trigonal NaAgCl2 (P-3m1, #164) by PBE => E − E(P3m1 ordering) -1.569 meV atom⁻¹
HfMoN2 (P-3m1), P-3m1 order with 8% unlike pairs by WC (remark: doubtful: it includes the strain energy of another functional's geometry) => E − E(P3m1 ordering) 11.62 meV atom⁻¹
trigonal ZrTiVN3 (P-3m1, #164), P-3m1 configuration, 0% heteroatomic pairs by PET-OMAD-S (machine-learned potential) => E − E(P3m1 ordering) -1.575 meV atom⁻¹
hexagonal ordered WS1.5Se0.5 (P-6m2, #187), P-6m2 configuration, 20% heteroatomic pairs by HSE06 (remark: doubtful: it includes the strain energy of another functional's geometry) => E − E(P3m1 ordering) 0.689 meV atom⁻¹
monoclinic ordered In0.5Ga0.5P (Cm, #8) by LDA (remark: doubtful: it includes the strain energy of another functional's geometry) => E − E(P3m1 ordering) -7.649 meV atom⁻¹
hexagonal TaNbVN3 (P-6m2, #187), P-6m2 configuration, 0% heteroatomic pairs by LAK (remark: doubtful: it includes the strain energy of another functional's geometry) => E − E(P3m1 ordering) 2.038 meV atom⁻¹
trigonal ordered SnS0.5Se1.5 (P-3m1, #164), P-3m1 configuration, 12% heteroatomic pairs by r²SCAN+D3(BJ) => E − E(P3m1 ordering) 0.070 meV atom⁻¹
trigonal HfZrVN3 (P-3m1, #164), P-3m1 configuration, 33% heteroatomic pairs by LDA (remark: doubtful) => E − E(P3m1 ordering) 0.135 meV atom⁻¹
Zr2SSe3 (P-3m1), P-3m1 order with 12% unlike pairs by LDA (remark: doubtful: it includes the strain energy of another functional's geometry) => E − E(P3m1 ordering) 3.032 meV atom⁻¹
ZrNbN2 (R-3m) by LDA (VWN) (remark: doubtful: it includes the strain energy of another functional's geometry) => E − E(P3m1 ordering) -10.39 meV atom⁻¹
AlBP2 (P1), Cm order by PBE+D3 => E − E(P3m1 ordering) -46.63 meV atom⁻¹
hexagonal WSSe (P-6m2, #187), P-6m2 configuration, 5% heteroatomic pairs by LDA (remark: doubtful: it includes the strain energy of another functional's geometry) => E − E(P3m1 ordering) 1.060 meV atom⁻¹
trigonal VTaNbC3 (P-3m1, #164), P-3m1 configuration, 0% heteroatomic pairs by WC (remark: doubtful: it includes the strain energy of another functional's geometry) => E − E(P3m1 ordering) 7.885 meV atom⁻¹
CrTiNbN3 (P-3m1), P-3m1 order with 0% unlike pairs by PBE (remark: doubtful: it includes the strain energy of another functional's geometry) => E − E(P3m1 ordering) 16.98 meV atom⁻¹
Ta3WC2 (P-3m1), P-3m1 order with 12% unlike pairs by PBE (remark: doubtful: it includes the strain energy of another functional's geometry) => E − E(P3m1 ordering) 11.00 meV atom⁻¹
trigonal ordered Ga0.5Sc0.5N (P-3m1, #164) by PBEsol => E − E(P3m1 ordering) -3.376 meV atom⁻¹
orthorhombic ordered ZnSe0.5Te0.5 (Pmn21, #31) by HSE06 (remark: doubtful: it includes the strain energy of another functional's geometry) => E − E(P3m1 ordering) -6.778 meV atom⁻¹
MoSSe (P63mc) by LDA (remark: doubtful: it includes the strain energy of another functional's geometry) => E − E(P3m1 ordering) -4.957 meV atom⁻¹
orthorhombic ordered Mg0.5Zn0.5O (Pmc21, #26) by optB88-vdW (remark: doubtful: it includes the strain energy of another functional's geometry) => E − E(P3m1 ordering) -2.027 meV atom⁻¹
trigonal ordered MoS0.5Se1.5 (P-3m1, #164), P-3m1 configuration, 5% heteroatomic pairs by PBE (remark: doubtful: it includes the strain energy of another functional's geometry) => E − E(P3m1 ordering) 0.870 meV atom⁻¹
trigonal ordered InSe0.25S0.75 (P-3m1, #164), P-3m1 configuration, 17% heteroatomic pairs by revPBE+D3(BJ) (remark: doubtful: it includes the strain energy of another functional's geometry) => E − E(P3m1 ordering) -0.009 meV atom⁻¹
trigonal RuCoNiAl6 (P-3m1, #164), P-3m1 configuration, 0% heteroatomic pairs by PET-OMat-S (machine-learned potential) => E − E(P3m1 ordering) -0.008 meV atom⁻¹
trigonal ordered HfS0.4Se1.6 (P-3m1, #164), P-3m1 configuration, 10% heteroatomic pairs by PBE (remark: doubtful: it includes the strain energy of another functional's geometry) => E − E(P3m1 ordering) -0.059 meV atom⁻¹
trigonal ordered WS0.5Se1.5 (P-3m1, #164), P-3m1 configuration, 5% heteroatomic pairs by PBEsol (remark: doubtful: it includes the strain energy of another functional's geometry) => E − E(P3m1 ordering) 0.853 meV atom⁻¹